## O₃ adsorbed on the (0001) surface of ruthenium precovered with 2.0 tmm per nm², 1.02 nm² cell, tmm: trimethylenemethane
rev-vdW-DF2 results
remark: an adsorbed state may be short-lived; it may split as it lands
d_min(O–Ru), adsorbate O to surface Ru: 1.96 angstrom
maximum O-O bond length within the adsorbate: 1.45 angstrom